DFT results

r²SCAN molecular dynamics gives one impact of a neutral 35 eV Ar atom on pristine MgO(100) (incident along the normal, on a line that passes 1.09 Å from O at the top and 1.11 Å from Mg at the top, slab at 0 K, depths below the host's highest atom, negative above it) (remark: the total energy wasn't well conserved; one trajectory, not a mean) an E$_{kin}$,slab(t = 28 fs) of 12.36 eV, an E$_{kin}$,slab(t = 42.1 fs) of 14.40 eV, an E$_{kin}$,slab(t = 113 fs) of 11.05 eV, an E$_{kin}$,slab(t = 141.8 fs) of 9.32 eV, an E$_{kin}$,slab(t = 176.4 fs) of 11.00 eV and an E$_{kin}$,slab(t = 198.3 fs) of 10.92 eV. HSE06 ΔSCF on r²SCAN+rVV10 geometries gives an O atom (bonded to H and C, and to Al of the surface) of intact adsorbed iPrOH on amorphous Al2O3 with 7.2 F per nm² (coverage 0.90 per nm²) (remark: not checked against measurements; one small patch, and a learned potential made the glass; the surface is metastable, as it has a lower form) a core-level O 1s binding-energy shift (relative to O bonded to H and C in gaseous iPrOH) of 2.30 eV. r²SCAN predicts that a Ga atom (bonded to 5 O; 3.71 Å from the defect) at interstitial H (charge +1; as a hydroxyl; nearest metals Ga at 2.3 Å, Ga at 2.5 Å, Ga at 2.6 Å, In at 2.7 Å and In at 3.5 Å) in a-In–Ga–Zn–O with cation ratio In:Ga:Zn = 2:2:1 (remark: not checked against measurements; a learned potential made the glass; includes a lasting rearrangement of the glass; without the cell's charged background, about 0.2 eV higher per unit of positive charge; with the core hole its sign may differ) has an initial-state Ga 1s core-level binding energy shift relative to the Ga average in the defect-free film of -0.07 eV and an initial-state chemical shift of the Ga 1s XPS binding energy from the same atom's defect-free value of -0.06 eV. r²SCAN+rVV10 predicts that the reaction 1/2 O2(g) → O(surface) on initially bare diamond(100), with symmetric dimers (2×1), after adsorbing 23.7 O per nm² (1.01 nm² cell) (remark: this method missed its lab check on metals; a rebuilt layer, which a real surface needn't reach; r2SCAN+rVV10's magnetism here may be an artefact) has a mean reaction energy between zero coverage and this coverage of -2.57 eV and an avg. reaction energy, initial coverage 15.8 nm⁻², final coverage as stated of -1.68 eV. HSE06 on r²SCAN+rVV10 geometries gives ZrO$_{2}$:Bi (Pca2₁, 12.5% cation-site substitution, 3.12% of O sites vacant for charge balance) (no applied stress, one quasirandom Zr$_{28}$Bi$_{4}$O$_{62}$ supercell, single-domain homogeneous reversal, Pbcm-mediated, O crossing from one side of the cation planes to the other) a calculated E$_{g}$ (at the transition state) of 3.47 eV. rev-vdW-DF2 gives Ru(0001) slab with adsorbed cyclo[C(C(CH$_{3}$)$_{2}$)CH(O)CHC(CH$_{2}$)CHCH] a minimum adsorbate–surface C–Ru distance of 2.15 Å, a minimum adsorbate–surface H–Ru distance of 1.97 Å, a minimum adsorbate–surface O–Ru distance of 1.97 Å, a longest C–C bond in the adsorbed species of 1.53 Å and a C–O bond distance in the adsorbate of 1.42 Å. RPBE ΔSCF on r²SCAN+rVV10 geometries gives a surface Ti atom (bonded to H and 8 Si, and to Ge of the adsorbate; level with the adsorbate-free surface's top heavy atom; one of 2 alike) beside intact adsorbed GeH4 on bare C54-TiSi2(001) (coverage 0.64 per nm²) (remark: its lab check passed, but had no case like this; the thin slab distorts; the surface is metastable, as it has a lower form; partly dissociated, with a bond stretched by over 18%; at best metastable, as a reacted form is lower) a binding energy offset of the titanium 2p3/2 photoemission peak from the substrate's own peak of 0.57 eV. RPBE//rev-vdW-DF2 predicts that adsorbed Mo(PF$_{3}$)$_{6}$ on the Si-terminated (110) surface of Mo$_{3}$Si at a preadsorbed Si coverage of 8.9 atoms nm⁻² (slab area 2.03 × 10⁻¹⁴ cm² per cell) (remark: the same calculation in rev-vdW-DF2 missed its lab check on clean surfaces) has an energy of adsorption (negative = exothermic) of 0.36 eV and an E$_{ads}$ − E$_{ads}$(clean surface), positive if weaker of 0.00 eV. r²SCAN-D4//ωB97X-D3(BJ) gives the reaction RhCl(CO)$_{2}$(g) → Rh(CO)$_{2}$(g) + Cl(g) (remark: not checked against measurements) a bond dissociation energy at 0 K of 3.82 eV. PBE0-D3(BJ)/SMD//B3LYP-D4 predicts that the aqueous oxidation of the Si-H bond of SiH(SiH3)2-H (a cluster model of silicon) by H2O2 with F⁻ (1 mol dm⁻³ preassociated etchant, 3 further water molecules treated explicitly, oxidation in more than one elementary step) (remark: this method missed its lab check) has a Gibbs free energy barrier at 25 °C (largest rise from the reactants or any preceding minimum) of 109.5 kJ/mol and a log10 of the per-bond transition state theory rate in s⁻¹ at 25 °C with 1 M preformed etchant complex of -6.4. r²SCAN predicts that (111) cleavage with Sn replacing Cu atoms at the fracture plane in cubic Cu (copper) [Fm$\bar{3}$m, No. 225] (Sn areal density 4.52 nm⁻², i.e. 1 per 4 in-plane primitive cells, uncharged cell, interlayer spacing 2.06 Å at the cut) has a normal traction T$_{n}$ at rigid opening δ = 0.25 Å of 14.3 GPa, a normal traction T$_{n}$ at rigid opening δ = 0.45 Å of 16.5 GPa, a normal traction T$_{n}$ at rigid opening δ = 0.65 Å of 15.5 GPa, a normal traction T$_{n}$ at rigid opening δ = 0.9 Å of 12.8 GPa, a normal traction T$_{n}$ at rigid opening δ = 1.4 Å of 7.50 GPa and a normal traction T$_{n}$ at rigid opening δ = 2.2 Å of 2.37 GPa. GGA-PBEsol gives single-layer α-In$_{2}$Se$_{3}$ (biaxial strain of -1%, optimized from a polar starting geometry, lower metal four-coordinate and upper metal six-coordinate) (remark: not checked against measurements; another form is lower than the polar one) a valence band maximum with respect to the top-surface vacuum level of -6.269 eV and a conduction band minimum relative to the top vacuum level of -5.450 eV. ωB97M-V/SMD//B3LYP-D4 predicts that Si cluster model SiH$_{2}$(OH)-SiH(SiH$_{3}$)$_{2}$ undergoing Si-Si oxidation by aqueous peroxyacetic acid (stepwise oxidation mechanism, 3 additional explicit waters, etchant concentration 1 mol/L) (remark: this method missed its lab check) has a gas-phase electronic energy component of the Gibbs free energy of activation at 25 °C of 50.3 kJ/mol, a continuum solvation correction ΔΔG_solv to the free-energy barrier at 25 °C of -22.9 kJ/mol, a zero-point energy contribution to the Gibbs free energy of activation at 25 °C of 0.9 kJ/mol, a ΔH‡_thermal (25 °C, excl. ZPE) of 1.5 kJ/mol and a −TΔS‡ at 25 °C of 50.9 kJ/mol. rev-vdW-DF2 gives Si$_{2}$Cl$_{6}$/CoSi$_{2}$(110) with mixed Co/Si termination (remark: this method missed its lab check) an energy of adsorption (negative = exothermic) of -0.58 eV and a formation energy relative to HCl(g), SiH$_{4}$(g) and H$_{2}$(g) of -5.33 eV. ωB97M-V/C-PCM//B3LYP-D4 predicts that the aqueous oxidation of the Ge-Ge bond of GeH3-GeH3 (a cluster model of germanium) by HO2⁻ (3 further explicit waters, etchant at 1 mol/L, one-step oxidation) (remark: this method missed its lab check) has a reactant-complex free energy at 25 °C, referenced to the free reactants of 28.6 kJ/mol and a free energy of the product complex with respect to the isolated reactants at 25 °C of -325.3 kJ/mol. one-shot HSE06 on r²SCAN+rVV10 orbitals and geometries predicts that the 12-cation-layer unsupported (110) slab of anatase TiO$_{2}$ (space group I41/amd) (H$_{2}$O uptake: 1 per 25 Å² per face) (remark: not checked against measurements; these methods wrongly put other TiO2 phases below rutile) has an energy relative to bulk rutile (P42/mnm) and isolated H$_{2}$O at 0 K of -4.0 meV per cation and a ΔE$_{bulk}$ of the parent crystal vs. rutile (P42/mnm) of -90.5 meV per cation. HSE06 gives an O atom in an interstitial position near the boundary between orthorhombic HfO$_{2}$(100) and amorphous SiO$_{2}$ (site in a-SiO$_{2}$ at 6.2 Å from interface no. 2, coordinated by 2 Si in the 0 state and by 2 Si in the -2 state) (remark: one site in one model; the defect moves or rebonds away from this site; its depth differs with its charge; this method missed its lab check) a Fermi-contact term A$_{iso}$ for O-17, atom of highest spin density, q = -1 of -45.9 MHz. rev-vdW-DF2 gives AlHI/IrAl(110) with mixed Al/Ir termination (remark: this method missed its lab check; a bond is so stretched that an adsorbate may be little more than its pieces; some starts fell apart, so it may be short-lived) a ΔE$_{f}$ vs. Al(s) and HI(g) of -3.38 eV. LAK ΔSCF on r²SCAN geometries predicts that a Zn atom (neighbours O at 1.93, 1.94, 1.98 and 2.02 Å; nearest metal In at 2.93 Å; 3.76 Å from the defect) at an O vacancy (charge +2; the missing O was bonded to 2 In and 2 Zn; nearest metals Zn at 1.6 Å, Zn at 1.9 Å, In at 2.5 Å, In at 2.6 Å and Ga at 3.0 Å) in amorphous InGaZnO$_{4}$ generated with a cooling rate of 270 K/ps (remark: not checked against measurements; a learned potential made the glass; includes a lasting rearrangement of the glass; without the cell's charged background, about 0.2 eV higher per unit of positive charge) has a Zn 2p chemical shift in binding energy, referenced to the average of all Zn sites in the defect-free film of -0.37 eV. r²SCAN gives the point defect Ru$_{\mathrm{Nb}}$ in rhombohedral lithium niobate [R3c, No. 161] a shortest Ru–O separation, defect charge +3 of 1.76 Å, an off-centre displacement of the Ru atom at charge +3 of 0.10 Å, a shortest Ru–O separation, defect charge +1 of 1.82 Å, an off-centre displacement of the Ru atom at charge +1 of 0.07 Å, a shortest Ru–O separation, defect charge 0 of 1.88 Å and an off-centre displacement of the Ru atom at charge 0 of 0.08 Å. r²SCAN+rVV10 predicts that wurtzite Al$_{0.67}$Sc$_{0.33}$N with 8.33% Ga on the cation sublattice ((0001) layer biaxially strained by +3%, one Al$_{28}$Sc$_{16}$Ga$_{4}$N$_{48}$ quasirandom cell, no configurational averaging) (remark: not checked against measurements) has an a-axis length of 3.364 Å and a c of 4.804 Å. HSE06 on r²SCAN geometries predicts that GaAs (F-43m) at 6.25% S occupancy of the As site (1.4×10²¹ S atoms per cm³) (neutral dopants arranged periodically, fixed undoped r2SCAN cell, without spin-orbit interaction) (remark: not checked against measurements; the Fermi level is uncertain; the sampled k-points may miss some valleys) has a Fermi level position above the CBM of 0.950 eV. RPBE + transition-state theory with a kT/h prefactor gives an N-Si2 dangling bond near the polar GaN/Si$_{3}$N$_{4}$ interfaces (1.8 Å into the amorphous Si3N4 from interface 2, the N face, (000-1), of GaN against Si3N4, total charge 0, reaction: N-H → bare N + H on a nearby anion) (remark: one path at one site in one model; not checked against measurements) a log10(k$_{f}$/s⁻¹) with zero-point energy correction at 125 °C of 2.1, a log10(k$_{f}$/s⁻¹) with zero-point energy correction at 400 °C of 6.8, a log10 of the backward rate constant in s⁻¹, including ZPE correction, at 125 °C of 3.6 and a log10 of the backward rate constant in s⁻¹, including ZPE correction, at 400 °C of 7.7. ωB97X-D3(BJ) gives the oxidative addition (OA) saddle point of the gas-phase reaction Ru(CH$_{2}$CHCHCH$_{2}$)(CO)$_{2}$ + NH$_{3}$ → RuH(CH$_{2}$CHCHCH$_{2}$)(NH$_{2}$)(CO)$_{2}$ (S = 0 pathway) a breaking N–H bond length of 1.65 Å, a breaking-bond N-H MBO of 0.31, a length of the forming Ru–N bond of 2.16 Å, a Mayer's bond order for the nascent ruthenium-nitrogen bond of 0.65, a length of the forming Ru–H bond of 1.59 Å and a Mayer's bond order for the nascent ruthenium-hydrogen bond of 0.60.